DFT results

Q: What does r2SCAN give for PbInIO<sub>6</sub> (P312, no. 149)?
A: The volume is 15.0 A^3/atom.

Q: What does r2SCAN+rVV10 give for La<sub>3</sub>IrBiO (P2<sub>1</sub>/m, no. 11)?
A: The volume is 29.3 A^3/atom.

Q: What does r2SCAN give for Rb<sub>10</sub>Au<sub>4</sub>S (R-3m, no. 166)?
A: The volume is 45.8 A^3/atom.

Q: What does r2SCAN give for Sc<sub>4</sub>ZrRh (P4/mmm, no. 123)?
A: The volume is 21.9 A^3/atom.

Q: What does r2SCAN give for NiCu (Pmmn, no. 59)?
A: The volume is 10.9 A^3/atom.

Task: estimate the r2SCAN result for Cr<sub>3</sub>Rh<sub>2</sub>Ir<sub>3</sub> (Immm, no. 71).
Answer: volume 13.7 A^3/atom

Q: What does r2SCAN+U give for Cs<sub>2</sub>Rb<sub>3</sub>PuO<sub>6</sub> (C2/m, no. 12)?
A: The volume is 22.0 A^3/atom.

Q: What does r2SCAN give for Pd<sub>5</sub>AgGe (P4/mmm, no. 123)?
A: The volume is 15.9 A^3/atom.

Task: estimate the r2SCAN result for Y<sub>2</sub>ZnGa<sub>9</sub> (P4/mmm, no. 123).
Answer: volume 18.5 A^3/atom

Q: What does r2SCAN+U+rVV10 give for Rb<sub>3</sub>Mn<sub>2</sub>I<sub>8</sub> (R-3m, no. 166)?
A: The volume is 43.9 A^3/atom.

Task: estimate the r2SCAN result for La<sub>2</sub>NbIr<sub>4</sub>Ge<sub>3</sub> (P-4m2, no. 115).
Answer: volume 19.1 A^3/atom

Task: estimate the r2SCAN result for V<sub>4</sub>Cr<sub>2</sub>C<sub>3</sub>S<sub>3</sub> (C2/c, no. 15).
Answer: volume 11.5 A^3/atom

Task: estimate the r2SCAN+rVV10 result for Ba2SnAsP (P21/m).
Answer: volume 32.4 A^3/atom

Q: What does r2SCAN give for NbIr<sub>3</sub>In<sub>2</sub> (P4/mmm, no. 123)?
A: The volume is 16.5 A^3/atom.

Task: estimate the r2SCAN result for Zn3Ga5 (R-3m).
Answer: volume 16.7 A^3/atom

Task: estimate the r2SCAN result for Ir8In (I4/mmm).
Answer: volume 14.8 A^3/atom